r²SCAN + Boltzmann transport predicts that LaPd (space group Cmcm) (remark: this method missed its lab check) has an EMFP at 295 K, ∥ a (ρλ product / phonon-limited resistivity) of 5.51 nm, an electron mean free path λ along b at 295 K, from the ρλ product and the phonon-limited resistivity of 5.47 nm, a λc at 295 K, electron mean free path from (ρλ)_c/ρph,c of 5.37 nm, an electron mean free path along [100], weighted by contribution to the current, at 295 K of 5.90 nm, a current-weighted electron mean free path along the b axis at 295 K of 5.67 nm and an electron mean free path along [001], weighted by contribution to the current, at 295 K of 5.56 nm. PBEsol + Boltzmann transport gives L12 LaSn₃ (space group Pm3̄m, cubic) (remark: the same calculation in r2SCAN missed its lab check; the lattice has imaginary phonons at 295 K in one or more functionals) an electron mean free path at 295 K, ρλ/ρph of 4.84 nm and an electronic mean free path at 295 K, weighted by contribution to the current of 5.43 nm. r²SCAN + Boltzmann transport predicts that Cu1 Mg2 (space group Fddd, orthorhombic) (with a the shortest axis and c the longest) (remark: this method missed its lab check) has an EMFP at 295 K, ∥ a (ρλ product / phonon-limited resistivity) of 22.9 nm, an electron mean free path λ along b at 295 K, from the ρλ product and the phonon-limited resistivity of 20.8 nm, a λc at 295 K, electron mean free path from (ρλ)_c/ρph,c of 23.2 nm, an electron mean free path along [100], weighted by contribution to the current, at 295 K of 24.4 nm, a current-weighted electron mean free path along the b axis at 295 K of 22.5 nm and an electron mean free path along [001], weighted by contribution to the current, at 295 K of 25.2 nm. RPBE + Boltzmann transport gives Ga1 Li2 Rh1 (space group F4̄3m, cubic) (remark: the same calculation in r2SCAN missed its lab check) an electron mean free path at 295 K, ρλ/ρph of 11.5 nm and an electronic mean free path at 295 K, weighted by contribution to the current of 12.0 nm. r²SCAN+SOC + Boltzmann transport gives La1 Pd2 Si2 (space group I4/mmm, tetragonal) (remark: the same calculation in r2SCAN missed its lab check) an EMFP at 295 K, ∥ a (ρλ product / phonon-limited resistivity) of 6.05 nm, a λc at 295 K, electron mean free path from (ρλ)_c/ρph,c of 8.05 nm, an electron mean free path along [100], weighted by contribution to the current, at 295 K of 7.15 nm and an electron mean free path along [001], weighted by contribution to the current, at 295 K of 8.77 nm. r²SCAN+SOC + Boltzmann transport gives Cu₂Cd Laves phase (space group P6₃/mmc, hexagonal) (remark: the same calculation in r2SCAN missed its lab check) an EMFP at 295 K, ∥ a (ρλ product / phonon-limited resistivity) of 14.0 nm, a λc at 295 K, electron mean free path from (ρλ)_c/ρph,c of 13.1 nm, an electron mean free path along [100], weighted by contribution to the current, at 295 K of 15.8 nm and an electron mean free path along [001], weighted by contribution to the current, at 295 K of 14.0 nm. PBEsol + Boltzmann transport gives L12 ScIr3 (space group Pm-3m) (remark: the same calculation in r2SCAN missed its lab check; the mean free path is too short for Boltzmann transport to be reliable) an electron mean free path at 295 K, ρλ/ρph of 3.27 nm and an electronic mean free path at 295 K, weighted by contribution to the current of 4.08 nm. PBEsol + Boltzmann transport predicts that cubic Laves phase HfMo₂ (remark: the same calculation in r2SCAN missed its lab check) has an electron mean free path at 295 K, ρλ/ρph of 9.78 nm and an electronic mean free path at 295 K, weighted by contribution to the current of 10.7 nm.